Compound; Case; Functional; Remark; Mixing enthalpy ΔH_mix with respect to GeSe and GeS in the same 2D structure [meV atom⁻¹]
Ge2SeS; sheet; DFT-PBEsol; doubtful: it includes the strain energy of another functional's geometry; 3.740